DFT results

Crystal & Space group & Functional & Formation energy [eV per atom] \\
\hline
Pd6Cu3Sn & P21/m & DFT-r2SCAN & -0.23 \\
Ni$_{2}$As & Cmc2$_{1}$ & DFT-r2SCAN & -0.24 \\